Computed values

We ran PET-OMat-S (machine-learned potential) on RbK3Na2As2 [No. 156] and found that its shear modulus (Hill average) is 8.62 GPa, its Young's modulus (Hill average) is 21.41 GPa, its elastic constant C11 is 30.10 GPa, its elastic constant C12 is 10.80 GPa, its elastic constant C13 is 7.92 GPa and its elastic constant C33 is 16.76 GPa.
We ran hybrid DFT (HSE06) on KTlGe2Br6 [No. 146] and found that its volume is 39 Å³ per atom.